Relaxed structures from a DFT study of the reaction Ta-O-H* + GaMe3 → Ta-O-GaMe2* + CH4 (next cycle's ligand exchange; following O-H* + TaCl5 → O-TaCl4* + HCl and then O-TaCl4* + H2O → O-TaCl3(OH)* + HCl and then O-TaCl3(OH)* + H2O → O-TaCl2(OH)2* + HCl and then O-TaCl2(OH)2* + H2O → O-TaCl(OH)3* + HCl and then O-TaCl(OH)3* + H2O → O-Ta(OH)4* + HCl; the grafted Ta is bonded to one O and one OH of the surface) on α-cristobalite SiO2(101) with 4.9 single silanols per nm²

They can include metastable forms, forms that only their symmetry keeps from distorting, and reference structures, such as a clean host or a free molecule. Many lattices were held, and may come from another functional. Learned potentials proposed many of the starting structures, and made any amorphous part.

A slab (19 H, 68 O, 32 Si and 1 Ta atoms), relaxed in r2SCAN+rVV10 with the first 40 atoms held:
120
Lattice="12.8567 0 0 -2.0524 12.6918 0 0 0 27.5" pbc="T T F"
H 7.08 2.814 6
H 3.353 5.987 6
H -0.375 9.16 6
H 8.755 12.333 6
H 1.73 0.184 6.474
H 10.859 3.357 6.474
H 7.132 6.53 6.474
H 3.405 9.703 6.474
O 5.86 1.102 7.332
O 2.133 4.275 7.332
O 11.262 7.448 7.332
O 7.535 10.621 7.332
Si 6.589 2.542 7.355
Si 2.862 5.715 7.355
Si -0.866 8.888 7.355
Si 8.264 12.061 7.355
Si 2.254 0.294 7.843
O 9.266 0.518 7.774
Si 11.383 3.467 7.843
O 5.539 3.691 7.774
Si 7.656 6.64 7.843
O 1.812 6.864 7.774
Si 3.929 9.813 7.843
O 10.942 10.037 7.774
O 0 2.816 7.898
O 9.129 5.989 7.898
O 5.402 9.162 7.898
O 1.675 12.335 7.898
Si 5.232 0.017 8.345
O 2.383 1.84 8.29
Si 1.505 3.19 8.345
O 11.512 5.013 8.29
Si 10.634 6.363 8.345
O 7.785 8.186 8.29
Si 6.907 9.536 8.345
O 4.058 11.358 8.29
O 7.806 2.577 8.414
O 4.078 5.75 8.414
O 0.351 8.923 8.414
O 9.48 12.096 8.414
Si 9.108 1.72 8.855
O 10.408 2.678 8.866
Si 5.378 4.891 8.852
O 6.678 5.851 8.866
Si 1.651 8.063 8.851
O 2.953 9.021 8.867
Si 10.782 11.237 8.856
O -0.775 12.196 8.866
O 5.224 0.682 9.811
O 1.522 3.85 9.814
O 10.66 7.017 9.819
O 6.896 10.182 9.828
O 5.194 4.3 10.345
O 1.469 7.453 10.336
O 8.942 1.153 10.364
O 10.603 10.658 10.355
O 9.155 5.397 11.229
Si 4.548 0.485 11.261
O 0.068 2.21 11.251
Si 0.85 3.63 11.258
Si 9.967 6.799 11.253
O 5.433 8.582 11.311
Si 6.239 9.987 11.286
O 1.71 11.762 11.271
O 3.553 1.707 11.597
O -0.175 4.843 11.572
O 8.965 8.025 11.568
O 5.237 11.211 11.623
Si 9.42 1.409 11.894
Si 5.658 4.539 11.879
Si 1.924 7.713 11.869
Si 11.081 10.889 11.891
O 10.88 0.803 12.195
O 9.525 2.982 12.234
O 7.129 3.937 12.157
O 5.788 6.12 12.191
O 3.387 7.092 12.17
O 2.062 9.289 12.156
O -0.309 10.28 12.164
O -1.667 12.46 12.234
O 5.751 0.527 12.342
Si 12.442 1.159 12.397
O 2.005 3.683 12.384
Si 8.671 4.345 12.37
O 11.114 6.806 12.396
Si 4.934 7.471 12.381
O 7.422 10.012 12.39
Si 1.248 10.667 12.381
Si -0.407 5.952 12.732
Si 8.737 9.133 12.73
Si 5.011 12.376 12.723
Si 3.315 2.808 12.775
O 4.602 3.797 12.849
O 0.852 6.965 12.827
O 10.016 10.117 12.843
O 8.351 0.65 12.855
O 8.913 5.026 13.834
O 1.602 11.247 13.836
O -0.132 1.818 13.858
O 5.166 8.048 13.897
O -0.75 5.222 14.149
O 8.366 8.384 14.133
H 0.796 1.8 14.15
O 2.931 2.125 14.18
H 9.826 4.987 14.156
H 6.091 8.183 14.16
O 4.683 11.663 14.167
H -0.318 4.379 14.333
H 8.726 7.498 14.268
H 3.555 1.498 14.641
H 3.952 8.937 14.808
H 5.158 11.906 14.976
O 3.252 9.456 15.249
O 4.563 0.492 15.434
Ta 2.618 11.204 15.497
H 5.15 0.961 16.036
O 1.243 10.833 16.726
O 4.116 11.653 16.721
H 0.907 9.954 16.919
H 4.517 10.924 17.204

A slab (2 C, 1 Ga, 24 H, 68 O, 32 Si and 1 Ta atoms), relaxed in r2SCAN+rVV10 with the first 40 atoms held:
128
Lattice="12.8567 0 0 -2.0524 12.6918 0 0 0 27.5" pbc="T T F"
H 7.08 2.814 6
H 3.353 5.987 6
H -0.375 9.16 6
H 8.755 12.333 6
H 1.73 0.184 6.474
H 10.859 3.357 6.474
H 7.132 6.53 6.474
H 3.405 9.703 6.474
O 5.86 1.102 7.332
O 2.133 4.275 7.332
O 11.262 7.448 7.332
O 7.535 10.621 7.332
Si 6.589 2.542 7.355
Si 2.862 5.715 7.355
Si -0.866 8.888 7.355
Si 8.264 12.061 7.355
Si 2.254 0.295 7.843
O 9.267 0.518 7.773
Si 11.383 3.467 7.843
O 5.539 3.691 7.773
Si 7.656 6.64 7.843
O 1.812 6.864 7.773
Si 3.929 9.813 7.843
O 10.941 10.037 7.773
O 0 2.816 7.898
O 9.129 5.989 7.898
O 5.402 9.162 7.898
O 1.675 12.335 7.898
Si 5.232 0.017 8.345
O 2.383 1.84 8.29
Si 1.505 3.19 8.345
O 11.512 5.013 8.29
Si 10.634 6.363 8.345
O 7.785 8.186 8.29
Si 6.907 9.536 8.345
O 4.058 11.358 8.29
O 7.806 2.577 8.414
O 4.078 5.75 8.414
O 0.351 8.923 8.414
O 9.481 12.096 8.414
Si 9.107 1.721 8.853
O 10.408 2.677 8.866
Si 5.377 4.89 8.853
O 6.678 5.85 8.865
Si 1.651 8.063 8.851
O 2.954 9.02 8.866
Si 10.784 11.238 8.858
O -0.774 12.197 8.864
O 5.216 0.679 9.815
O 1.529 3.858 9.806
O 10.649 7.012 9.823
O 6.906 10.173 9.829
O 5.193 4.3 10.346
O 1.459 7.462 10.337
O 8.935 1.151 10.361
O 10.617 10.669 10.364
O 0.068 2.203 11.222
Si 0.84 3.629 11.239
O 9.141 5.4 11.242
Si 4.539 0.474 11.264
Si 9.961 6.798 11.261
O 5.432 8.577 11.314
Si 6.241 9.979 11.282
O 1.707 11.747 11.27
O -0.199 4.832 11.535
O 3.544 1.694 11.613
O 8.968 8.031 11.584
O 5.238 11.21 11.593
Si 9.413 1.405 11.89
Si 5.649 4.538 11.883
Si 1.91 7.705 11.874
Si 11.081 10.903 11.905
O 10.877 0.805 12.183
O 9.512 2.977 12.234
O 7.118 3.933 12.167
O 5.779 6.119 12.201
O 3.378 7.089 12.157
O 2.037 9.277 12.191
O -0.313 10.297 12.203
O 5.743 0.509 12.349
O -1.669 12.476 12.251
Si 12.436 1.174 12.384
O 1.991 3.691 12.366
Si 8.661 4.342 12.38
O 11.112 6.795 12.4
Si 4.922 7.469 12.382
O 7.412 10.011 12.397
Si 1.251 10.674 12.408
Si -0.417 5.922 12.717
Si 8.735 9.142 12.743
Si 5.01 12.361 12.703
O 8.351 0.63 12.85
Si 3.295 2.814 12.772
O 4.587 3.796 12.848
O 0.851 6.923 12.818
O 10.006 10.134 12.847
O -0.149 1.875 13.83
O 8.908 5.008 13.847
O 1.636 11.287 13.841
O 5.125 8.048 13.901
H 0.774 1.849 14.139
O -0.746 5.141 14.111
O 4.669 11.636 14.144
O 2.883 2.155 14.181
H -0.405 4.241 14.204
H 9.824 4.978 14.163
H 6.041 8.182 14.189
O 8.361 8.409 14.151
H 8.77 7.554 14.332
H 3.5 1.544 14.671
H -0.067 8.668 14.822
H 3.804 8.851 14.823
H 5.275 11.678 14.902
O 3.066 9.329 15.244
O 4.506 0.59 15.509
Ta 2.685 11.321 15.497
H 0.02 7.089 15.634
C 0.062 8.169 15.785
H 5.03 1.107 16.128
H -0.769 8.461 16.435
Ga 1.716 8.737 16.632
O 4.307 11.559 16.601
O 1.544 10.724 16.746
H 4.339 11.194 17.489
H 3.186 7.12 17.942
C 2.775 8.112 18.144
H 3.607 8.791 18.34
H 2.164 8.046 19.047

A slab (2 C, 1 Ga, 24 H, 68 O, 32 Si and 1 Ta atoms), relaxed in r2SCAN+rVV10 with the first 40 atoms held:
128
Lattice="12.8567 0 0 -2.0524 12.6918 0 0 0 27.5" pbc="T T F"
H 7.08 2.814 6
H 3.353 5.987 6
H -0.375 9.16 6
H 8.755 12.333 6
H 1.73 0.184 6.474
H 10.859 3.357 6.474
H 7.132 6.53 6.474
H 3.405 9.703 6.474
O 5.86 1.102 7.332
O 2.133 4.275 7.332
O 11.262 7.448 7.332
O 7.535 10.621 7.332
Si 6.589 2.542 7.355
Si 2.862 5.715 7.355
Si -0.866 8.888 7.355
Si 8.264 12.061 7.355
Si 2.254 0.295 7.843
O 9.267 0.518 7.773
Si 11.383 3.467 7.843
O 5.539 3.691 7.773
Si 7.656 6.64 7.843
O 1.812 6.864 7.773
Si 3.929 9.813 7.843
O 10.941 10.037 7.773
O 0 2.816 7.898
O 9.129 5.989 7.898
O 5.402 9.162 7.898
O 1.675 12.335 7.898
Si 5.232 0.017 8.345
O 2.383 1.84 8.29
Si 1.505 3.19 8.345
O 11.512 5.013 8.29
Si 10.634 6.363 8.345
O 7.785 8.186 8.29
Si 6.907 9.536 8.345
O 4.058 11.358 8.29
O 7.806 2.577 8.414
O 4.078 5.75 8.414
O 0.351 8.923 8.414
O 9.481 12.096 8.414
Si 9.107 1.721 8.854
O 10.408 2.677 8.866
Si 5.377 4.891 8.853
O 6.678 5.85 8.865
Si 1.651 8.064 8.851
O 2.954 9.02 8.866
Si 10.784 11.238 8.858
O -0.774 12.197 8.864
O 5.217 0.682 9.814
O 1.529 3.856 9.807
O 10.65 7.011 9.823
O 6.907 10.171 9.83
O 5.191 4.303 10.347
O 1.456 7.462 10.336
O 8.934 1.152 10.361
O 10.614 10.669 10.364
O 0.069 2.199 11.221
Si 0.841 3.625 11.239
O 9.145 5.394 11.24
Si 4.54 0.471 11.262
Si 9.963 6.794 11.261
O 5.437 8.573 11.317
Si 6.244 9.976 11.283
O 1.711 11.743 11.258
O -0.199 4.827 11.537
O 3.543 1.688 11.615
O 8.968 8.025 11.586
O 5.241 11.205 11.594
Si 9.412 1.402 11.892
Si 5.649 4.537 11.884
Si 1.909 7.703 11.872
Si 11.081 10.9 11.904
O 10.877 0.803 12.182
O 9.512 2.973 12.24
O 7.119 3.931 12.162
O 5.779 6.116 12.209
O 3.378 7.086 12.15
O 2.038 9.275 12.192
O -0.311 10.295 12.195
O 5.744 0.504 12.346
O -1.67 12.472 12.254
Si 12.435 1.171 12.384
O 1.992 3.685 12.367
Si 8.661 4.339 12.379
O 11.114 6.792 12.4
Si 4.921 7.466 12.384
O 7.415 10.008 12.399
Si 1.252 10.673 12.399
Si -0.415 5.918 12.718
Si 8.737 9.137 12.745
Si 5.01 12.357 12.704
Si 3.296 2.809 12.773
O 4.589 3.791 12.847
O 0.853 6.919 12.817
O 10.009 10.128 12.847
O 8.35 0.625 12.851
O -0.152 1.873 13.83
O 8.902 5.011 13.846
O 1.634 11.298 13.827
O 5.11 8.047 13.904
H 0.77 1.845 14.142
O -0.743 5.139 14.113
O 4.661 11.632 14.144
O 2.887 2.152 14.184
H -0.404 4.238 14.206
H 9.816 4.977 14.166
H 6.024 8.183 14.199
O 8.367 8.403 14.153
H 8.764 7.541 14.324
H 3.507 1.547 14.675
H -0.112 8.721 14.729
H 3.763 8.839 14.824
H 5.27 11.655 14.9
O 3.023 9.322 15.236
O 4.52 0.591 15.514
Ta 2.669 11.319 15.492
H -0.111 7.156 15.573
C -0.027 8.236 15.704
H 5.043 1.102 16.138
H -0.859 8.577 16.328
Ga 1.629 8.745 16.587
O 4.288 11.514 16.607
O 1.501 10.734 16.723
H 4.33 11.091 17.468
H 3.602 7.683 17.797
C 2.638 8.083 18.12
H 2.099 7.292 18.645
H 2.822 8.896 18.827

A slab (2 C, 1 Ga, 24 H, 68 O, 32 Si and 1 Ta atoms), relaxed in r2SCAN+rVV10 with the first 40 atoms held:
128
Lattice="12.8567 0 0 -2.0524 12.6918 0 0 0 27.5" pbc="T T F"
H 7.08 2.814 6
H 3.353 5.987 6
H -0.375 9.16 6
H 8.755 12.333 6
H 1.73 0.184 6.474
H 10.859 3.357 6.474
H 7.132 6.53 6.474
H 3.405 9.703 6.474
O 5.86 1.102 7.332
O 2.133 4.275 7.332
O 11.262 7.448 7.332
O 7.535 10.621 7.332
Si 6.589 2.542 7.355
Si 2.862 5.715 7.355
Si -0.866 8.888 7.355
Si 8.264 12.061 7.355
Si 2.254 0.295 7.843
O 9.267 0.518 7.773
Si 11.383 3.467 7.843
O 5.539 3.691 7.773
Si 7.656 6.64 7.843
O 1.812 6.864 7.773
Si 3.929 9.813 7.843
O 10.941 10.037 7.773
O 0 2.816 7.898
O 9.129 5.989 7.898
O 5.402 9.162 7.898
O 1.675 12.335 7.898
Si 5.232 0.017 8.345
O 2.383 1.84 8.29
Si 1.505 3.19 8.345
O 11.512 5.013 8.29
Si 10.634 6.363 8.345
O 7.785 8.186 8.29
Si 6.907 9.536 8.345
O 4.058 11.358 8.29
O 7.806 2.577 8.414
O 4.078 5.75 8.414
O 0.351 8.923 8.414
O 9.481 12.096 8.414
Si 9.107 1.722 8.85
O 10.409 2.677 8.865
Si 5.378 4.89 8.852
O 6.678 5.85 8.864
Si 1.652 8.064 8.855
O 2.953 9.023 8.866
Si 10.78 11.239 8.853
O -0.771 12.19 8.868
O 5.199 0.615 9.842
O 1.548 3.875 9.799
O 10.663 7.02 9.817
O 6.914 10.187 9.824
O 5.203 4.284 10.341
O 1.474 7.476 10.35
O 8.928 1.157 10.356
O 10.573 10.68 10.357
O 0.152 2.166 11.176
Si 0.88 3.615 11.236
O 9.164 5.397 11.226
Si 4.592 0.464 11.33
Si 9.987 6.792 11.257
O 5.436 8.584 11.276
Si 6.251 9.984 11.277
O 1.767 11.744 11.495
O 3.6 1.697 11.633
O -0.192 4.782 11.557
O 8.995 8.022 11.59
O 5.265 11.219 11.616
Si 9.455 1.415 11.867
Si 5.678 4.533 11.871
Si 1.933 7.683 11.892
Si 11.066 10.893 11.885
O 10.925 0.805 12.099
O 7.148 3.925 12.15
O -0.337 10.241 12.117
O 9.558 2.984 12.22
O 5.82 6.119 12.152
O 3.414 7.089 12.152
Si 12.477 1.168 12.342
O 2.03 9.247 12.265
O -1.639 12.455 12.268
O 5.836 0.55 12.362
O 2.03 3.685 12.364
Si 8.69 4.339 12.366
O 11.147 6.782 12.385
Si 4.963 7.466 12.353
O 7.422 9.99 12.393
Si 1.193 10.609 12.503
Si -0.399 5.889 12.726
Si 8.744 9.129 12.745
Si 5.086 12.377 12.732
Si 3.334 2.817 12.786
O 0.888 6.864 12.817
O 8.434 0.638 12.859
O 4.62 3.811 12.855
O 10.006 10.136 12.856
O -0.157 1.914 13.773
O 8.932 5.013 13.832
O 5.225 8.044 13.86
O 1.308 11.079 14.047
H 0.741 1.853 14.142
O -0.764 5.139 14.125
H 6.151 8.152 14.129
O 2.936 2.145 14.193
H -0.417 4.244 14.244
H 9.848 4.978 14.152
O 8.381 8.391 14.154
O 4.805 11.657 14.179
H 8.767 7.521 14.316
H -1.061 8.48 14.346
H 3.553 1.473 14.604
H 4.05 9.004 14.72
H 5.361 11.861 14.941
H 10.755 12.195 15.048
O 4.626 0.454 15.246
H 0.445 8.108 15.219
O 3.34 9.453 15.215
C -0.502 8.648 15.268
Ga -0.195 10.545 15.54
Ta 2.726 11.187 15.611
H 1.387 0.329 15.71
H 5.271 0.999 15.71
C -1.291 12.128 15.773
H -1.086 8.251 16.103
O 1.339 10.803 16.702
O 4.148 11.685 16.838
H -1.73 12.094 16.775
H 4.459 11.098 17.532

A slab (2 C, 1 Ga, 24 H, 68 O, 32 Si and 1 Ta atoms), relaxed in r2SCAN+rVV10 with the first 40 atoms held:
128
Lattice="12.8567 0 0 -2.0524 12.6918 0 0 0 27.5" pbc="T T F"
H 7.08 2.814 6
H 3.353 5.987 6
H -0.375 9.16 6
H 8.755 12.333 6
H 1.73 0.184 6.474
H 10.859 3.357 6.474
H 7.132 6.53 6.474
H 3.405 9.703 6.474
O 5.86 1.102 7.332
O 2.133 4.275 7.332
O 11.262 7.448 7.332
O 7.535 10.621 7.332
Si 6.589 2.542 7.355
Si 2.862 5.715 7.355
Si -0.866 8.888 7.355
Si 8.264 12.061 7.355
Si 2.254 0.294 7.843
O 9.266 0.518 7.774
Si 11.383 3.467 7.843
O 5.539 3.691 7.774
Si 7.656 6.64 7.843
O 1.812 6.864 7.774
Si 3.929 9.813 7.843
O 10.942 10.037 7.774
O 0 2.816 7.898
O 9.129 5.989 7.898
O 5.402 9.162 7.898
O 1.675 12.335 7.898
Si 5.232 0.017 8.345
O 2.383 1.84 8.29
Si 1.505 3.19 8.345
O 11.512 5.013 8.29
Si 10.634 6.363 8.345
O 7.785 8.186 8.29
Si 6.907 9.536 8.345
O 4.058 11.358 8.29
O 7.806 2.577 8.414
O 4.078 5.75 8.414
O 0.351 8.923 8.414
O 9.48 12.096 8.414
Si 9.107 1.719 8.853
O 10.407 2.677 8.866
Si 5.377 4.89 8.853
O 6.678 5.85 8.866
Si 1.651 8.064 8.851
O 2.954 9.02 8.867
Si 10.784 11.238 8.857
O -0.775 12.198 8.865
O 5.22 0.685 9.813
O 1.531 3.858 9.807
O 10.642 7.008 9.826
O 6.908 10.173 9.829
O 5.192 4.301 10.347
O 1.458 7.464 10.338
O 8.936 1.139 10.356
O 10.618 10.668 10.362
O 0.057 2.215 11.223
Si 0.84 3.635 11.239
Si 4.543 0.477 11.261
O 9.139 5.409 11.266
Si 9.962 6.804 11.272
O 5.44 8.575 11.318
Si 6.243 9.98 11.282
O 1.714 11.748 11.258
O -0.191 4.844 11.535
O 3.545 1.694 11.612
O 8.978 8.044 11.598
O 5.238 11.208 11.591
Si 9.417 1.397 11.884
Si 5.652 4.535 11.883
Si 1.915 7.709 11.872
Si -1.765 10.912 11.897
O 3.382 7.088 12.149
O 10.88 0.796 12.181
O 9.517 2.971 12.212
O 7.119 3.925 12.163
O 5.782 6.115 12.204
O 2.047 9.281 12.187
O -0.304 10.3 12.193
O -1.654 12.486 12.233
O 5.746 0.51 12.347
Si 12.438 1.175 12.38
O 1.991 3.687 12.369
Si 8.662 4.331 12.385
O 11.119 6.803 12.406
Si 4.926 7.465 12.383
O 7.413 10.019 12.398
Si 1.259 10.678 12.398
Si -0.41 5.93 12.72
Si 8.743 9.164 12.749
Si 5.012 12.361 12.701
O 8.354 0.627 12.848
Si 3.297 2.812 12.773
O 4.588 3.794 12.848
O 0.858 6.932 12.822
O 10.016 10.154 12.846
O -0.148 1.864 13.832
O 1.64 11.298 13.829
O 8.901 4.957 13.869
O 5.115 8.043 13.905
H 0.776 1.838 14.139
O -0.736 5.149 14.115
O 4.665 11.637 14.143
O 2.889 2.151 14.182
H -0.378 4.257 14.217
H 9.819 4.945 14.177
H 6.028 8.166 14.206
O 8.369 8.461 14.171
H 8.891 7.704 14.454
H 3.509 1.544 14.672
H -0.125 8.742 14.74
H 3.767 8.837 14.822
H 5.282 11.652 14.892
O 3.025 9.321 15.228
O 4.52 0.591 15.514
Ta 2.679 11.32 15.491
H -0.118 7.17 15.571
C -0.033 8.248 15.71
H 5.049 1.106 16.13
H -0.857 8.585 16.345
Ga 1.632 8.749 16.584
O 4.299 11.52 16.602
O 1.516 10.735 16.727
H 4.321 11.139 17.483
H 2.996 7.049 17.907
C 2.641 8.064 18.103
H 3.51 8.694 18.304
H 2.02 8.035 19.002

A slab (2 C, 1 Ga, 24 H, 68 O, 32 Si and 1 Ta atoms), relaxed in r2SCAN+rVV10 with the first 40 atoms held:
128
Lattice="12.8567 0 0 -2.0524 12.6918 0 0 0 27.5" pbc="T T F"
H 7.08 2.814 6
H 3.353 5.987 6
H -0.375 9.16 6
H 8.755 12.333 6
H 1.73 0.184 6.474
H 10.859 3.357 6.474
H 7.132 6.53 6.474
H 3.405 9.703 6.474
O 5.86 1.102 7.332
O 2.133 4.275 7.332
O 11.262 7.448 7.332
O 7.535 10.621 7.332
Si 6.589 2.542 7.355
Si 2.862 5.715 7.355
Si -0.866 8.888 7.355
Si 8.264 12.061 7.355
Si 2.254 0.294 7.843
O 9.266 0.518 7.774
Si 11.383 3.467 7.843
O 5.539 3.691 7.774
Si 7.656 6.64 7.843
O 1.812 6.864 7.774
Si 3.929 9.813 7.843
O 10.942 10.037 7.774
O 0 2.816 7.898
O 9.129 5.989 7.898
O 5.402 9.162 7.898
O 1.675 12.335 7.898
Si 5.232 0.017 8.345
O 2.383 1.84 8.29
Si 1.505 3.19 8.345
O 11.512 5.013 8.29
Si 10.634 6.363 8.345
O 7.785 8.186 8.29
Si 6.907 9.536 8.345
O 4.058 11.358 8.29
O 7.806 2.577 8.414
O 4.078 5.75 8.414
O 0.351 8.923 8.414
O 9.48 12.096 8.414
Si 9.11 1.722 8.853
O 10.407 2.679 8.866
Si 5.378 4.89 8.851
O 6.677 5.852 8.864
Si 1.652 8.062 8.85
O 2.952 9.023 8.866
Si 10.784 11.237 8.858
O -0.775 12.197 8.864
O 5.213 0.663 9.832
O 1.506 3.873 9.797
O 10.644 7.018 9.819
O 6.907 10.186 9.823
O 5.201 4.286 10.338
O 1.474 7.439 10.33
O 8.951 1.152 10.362
O 10.62 10.659 10.361
O 0.047 2.246 11.244
Si 0.821 3.672 11.236
O 9.114 5.434 11.248
Si 4.506 0.508 11.276
Si 9.943 6.826 11.254
O 5.391 8.618 11.292
Si 6.22 10.007 11.265
O 1.649 11.797 11.304
O -0.217 4.88 11.53
O 3.551 1.755 11.621
O 8.952 8.068 11.557
O 5.227 11.252 11.559
Si 9.415 1.433 11.892
Si 5.641 4.561 11.874
Si 1.909 7.719 11.865
Si 11.067 10.916 11.903
O 5.786 6.151 12.129
O 2.031 9.302 12.116
O 10.872 0.841 12.23
O 9.502 3.008 12.214
O 7.105 3.955 12.19
O 3.375 7.118 12.191
O -0.335 10.305 12.234
O -1.682 12.494 12.213
O 1.987 3.763 12.339
O 5.696 0.495 12.402
Si 12.441 1.198 12.4
Si 8.649 4.368 12.385
O 11.089 6.836 12.399
Si 4.928 7.489 12.361
O 7.38 10.035 12.392
Si 1.231 10.675 12.408
Si -0.434 5.969 12.713
Si 8.71 9.168 12.725
Si 5.008 12.377 12.694
O 8.328 0.67 12.838
Si 3.271 2.872 12.796
O 4.568 3.86 12.848
O 0.83 6.975 12.817
O 9.975 10.165 12.842
O -0.097 1.856 13.853
O 8.91 5.024 13.853
O 5.208 8.048 13.876
O 1.659 11.208 13.861
H 0.848 1.869 14.107
O -0.775 5.209 14.114
H 6.139 8.137 14.138
O 8.326 8.419 14.123
O 4.725 11.628 14.143
O 2.899 2.196 14.179
H 9.83 4.999 14.158
H 4.854 0.71 14.329
H -0.357 4.354 14.273
H 8.76 7.581 14.321
H 4.046 8.906 14.777
H 5.42 11.628 14.813
O 3.348 9.411 15.245
O 4.79 0.493 15.271
H 5.703 3.48 15.423
Ta 2.72 11.14 15.503
Ga 3.649 2.042 15.915
C 4.963 3.456 16.228
H 4.474 4.434 16.263
H 1.737 0.493 16.585
O 1.261 10.88 16.658
O 4.059 11.554 16.844
C 2.266 1.309 17.081
H 4.246 12.466 17.086
H 5.488 3.313 17.176
H 1.541 2.088 17.335
H 1.296 10.854 17.617
H 2.678 0.93 18.021
